According to r2SCAN, a pair made of a vacancy on the silicon sublattice and a vacancy on the oxygen sublattice in alpha-quartz SiO2 [P3_221] (charge 0, atom: O with 2 Si at 1.59 Å, 2.5 Å from the defect) (remark: the pair came apart as it relaxed) has a Bader charge of O (ground state) of -1.61 e and a change in the Bader charge of O (from the perfect crystal) of 0.01 e.